First-principles data

Compound; Case; Method; Nearest-neighbor Ag-Cu distance (shortest) [Å]; Bader-analysis charge state of the silver solute (negative = electrons gained) [e]; Δδn (normal expansion, relative to clean GB) [Å]
Ag at the Σ5 (001) twist grain boundary in fcc Cu; substituting for Cu, 3.13 solute atoms per nm²; r2SCAN; 2.66; -0.11; 0.11